## Ga₂CuAgSe₄ (I4̄2m, tetragonal)
PBEsol results
bulk modulus: 65 GPa

## Al₈NP₇ (P4̄m2, tetragonal)
PBEsol results
bulk modulus: 94 GPa

## Sn₂Au₅Ag (I4/mmm, tetragonal)
PBEsol results
bulk modulus: 123 GPa

## Zr2Ti2Se3S5 (Cm)
rVV10 results
bulk modulus: 37 GPa

## W₂NbTiN₄ (Pmm2, orthorhombic)
PBEsol results
bulk modulus: 357 GPa

## Zr3PtSe8 (P-3m1)
rVV10 results
bulk modulus: 38 GPa

## Co₂PtNi₅ (I4/mmm, tetragonal)
PBEsol results
bulk modulus: 235 GPa

## ordered TiIn₀.₅Al₁.₅ (Cmmm, orthorhombic)
PBEsol results
bulk modulus: 109 GPa

## Al₃BN₂As₂ (Cm, monoclinic)
PBEsol results
bulk modulus: 123 GPa

## InEr₂La (P4/mmm, tetragonal)
MACE-MPA-0 (machine-learned potential) results
bulk modulus: 52 GPa

## ordered Ba₂.₅Ca₁.₅Cd (P1, triclinic)
MACE-MPA-0 (machine-learned potential) results
bulk modulus: 13 GPa

## Sr₃BaLi₄P₄ (C2/m, monoclinic)
PBEsol results
bulk modulus: 46 GPa

## YGd₃O₄F₄ (Cm, monoclinic)
PBEsol results
bulk modulus: 139 GPa

## Ga₃B₂NP₄ (R3m, rhombohedral)
PET-MAD-S 1.6 (machine-learned potential) results
bulk modulus: 121 GPa

## HfCoCuSi2 (I-4m2)
PBEsol results
bulk modulus: 183 GPa

## HfAgZn4 (P4/mmm)
PBEsol results
bulk modulus: 112 GPa

## Cd₅Au (P6̄2m, hexagonal)
PBEsol results
bulk modulus: 82 GPa

## Ca6ZrSe2S6 (Fm-3m)
PBEsol results
bulk modulus: 52 GPa

## ZrTa2Ge2Si4 (C222)
PBEsol results
bulk modulus: 169 GPa

## ZnAg₂O₂ (Ibam, orthorhombic)
PBEsol results
bulk modulus: 46 GPa

## Hf2Al (P63/mmc)
PBEsol results
bulk modulus: 119 GPa

## LuScTiCo3 (C2/m)
MACE-MPA-0 (machine-learned potential) results
bulk modulus: 108 GPa

## PbIrV (F4̄3m, cubic)
PBEsol results
bulk modulus: 165 GPa

## ThLaN₂I (P2₁/m, monoclinic)
HISS+SOC results
bulk modulus: 50 GPa

## PbGaSc₃ (Pm3̄m, cubic)
PBEsol results
bulk modulus: 59 GPa

## Al₂NP (R3m, rhombohedral)
N12 results
bulk modulus: 117 GPa

## B1 hafnium monocarbide
PBEsol results
bulk modulus: 256 GPa
measured: bulk modulus 241 GPa (298 K)

## SnTi₂S₅Te (P1, triclinic)
rVV10 results
bulk modulus: 34 GPa

## Cu₂SiS₃ (Imm2, orthorhombic)
PBEsol results
bulk modulus: 94 GPa

## TaNbMo2P4 (Pmm2)
HSE06 results
bulk modulus: 228 GPa

## CaMg₃O₄ (Pmmm, orthorhombic)
PBEsol results
bulk modulus: 144 GPa

## Al₅PtTi₂ (Cmmm, orthorhombic)
EAM (force field) results
bulk modulus: 101 GPa